Calculated properties

CI6La3 (space group P-1, #2) was studied in r²SCAN+rVV10, where its magnetic moment per atom equals 0.00 μB/atom.

Rb2AgRhCl6 (space group Fm-3m) was studied in r²SCAN, where its magnetic moment per atom equals 0.00 μB/atom.

Ni3Sn-type lanthanum trialuminide was studied in GGA-PBE, where its magnetic moment per atom equals 0.00 μB/atom.

Within r²SCAN+U, Li2VTeO6 (space group P1) is found to have a magnetic moment per atom of 0.00 μB/atom.

tetragonal lithium manganese(III) oxide was studied in r²SCAN+U, where its magnetic moment per atom equals 0.00 μB/atom.

Within r²SCAN0, barium fluorochloride (space group P63/mmc, #194) is found to have a magnetic moment per atom of 0.00 μB/atom.

Within r²SCAN, WRu3Ga2 (space group P4/nmm) is found to have a magnetic moment per atom of 0.00 μB/atom.

Ba2InSbSe5 (space group Cmc21, #36) was studied in r²SCAN, where its magnetic moment per atom equals 0.00 μB/atom.

Within r²SCAN, Sr2YbTaO6 (strontium ytterbium tantalum oxide) (space group P21/c, #14) is found to have a magnetic moment per atom of 0.00 μB/atom.

Sr2NiRuO6 (strontium nickel ruthenium oxide) (space group Fm-3m, #225) was studied in r²SCAN+U, where its magnetic moment per atom equals 0.40 μB/atom.

Within r²SCAN+D4, Cl7P (space group P-421m, #113) is found to have a magnetic moment per atom of 0.00 μB/atom.

Na3MnO4 (sodium manganese oxide) (space group Pmn21, #31) was studied in r²SCAN (remark: the magnetic order is undecided), where its magnetic moment per atom equals 0.25 μB/atom.